{"formula": "slab model of the orthorhombic Pca21 Hf0.5Zr0.5O2 (011) surface (free-standing, 8 cation layers)", "case": "polar axis c, Hf and Zr in alternate planes, bare", "xc": "r2SCAN+rVV10", "remark": "not checked against measurements; it may have no barrier to the lower form; only metastable", "interlayer spacing between cation layers 1 and 2 (numbered from the positively polarized surface) [Å]": 1.336, "interlayer spacing between cation layers 2 and 3 (numbered from the positively polarized surface) [Å]": 2.050, "interlayer spacing between cation layers 3 and 4 (numbered from the positively polarized surface) [Å]": 1.688, "interlayer spacing between cation layers 4 and 5 (numbered from the positively polarized surface) [Å]": 2.061, "interlayer spacing between cation layers 5 and 6 (numbered from the positively polarized surface) [Å]": 1.480, "interlayer spacing between cation layers 6 and 7 (numbered from the positively polarized surface) [Å]": 2.073}
{"formula": "a free-standing (210) film of 8 cation layers cut from antipolar orthorhombic (Pbca) HfO2", "case": "indexed on a 10.0 × 5.2 × 5.0 Å cell, with 6 H2O taken up on each face per 73 Å² cell", "xc": "r2SCAN+rVV10", "remark": "not checked against measurements", "cation interlayer distance d_1,2, counted from the surface and averaged over the two sides of the slab [Å]": 1.587, "cation interlayer distance d_2,3, counted from the surface and averaged over the two sides of the slab [Å]": 2.027, "cation interlayer distance d_3,4, counted from the surface and averaged over the two sides of the slab [Å]": 1.571, "cation interlayer distance d_4,5, counted from the surface and averaged over the two sides of the slab [Å]": 2.044}